{"formula": "amorphous In-Ga-O with In:Ga = 2:1", "case": "Ga atom (bonded to 4 O; 3.57 Å from the defect) at interstitial H (charge -1; as H on metal; nearest metals In at 1.8 Å, In at 2.0 Å, Ga at 2.4 Å, Ga at 3.3 Å and Ga at 3.6 Å)", "xc": "DFT (r2SCAN)", "remark": "such values missed their lab check; a learned potential made the glass; usually not the lowest form at this charge", "⁷¹Ga quadrupole coupling constant (C_Q) [MHz]": 23.6, "EFG asymmetry parameter η": 0.67}
{"formula": "amorphous Ga-Zn oxide (Ga:Zn = 5:1)", "case": "Ga atom (bonded to 4 O at 1.81 to 1.88 Å) (the 2nd highest in coupling of 3 such), defect-free, quenched sample 5", "xc": "DFT (r2SCAN)", "remark": "such values missed their lab check; a learned potential made the glass", "⁷¹Ga quadrupole coupling constant (C_Q) [MHz]": 16.9, "EFG asymmetry parameter η": 0.50}